Crystal, Case, Theory, Transition-state interatomic distance of the Si–Si bond made in the reaction [Å], "R(Si-Cl) in the transition-state geometry, new bond [Å]", "R(Si-Cl) in the transition-state geometry, bond broken [Å]", Lower limit of the transition-state imaginary frequency [cm-1]
"Cl-covered Si(001)-2×1, strained by +1.5% in its plane", "reaction SiCl2(g) + Cl* → SiCl3* (insertion in a surface bond) at a surface Si atom, 2.44 nm² cell", r2SCAN+rVV10, 2.78, 2.50, 2.22, 86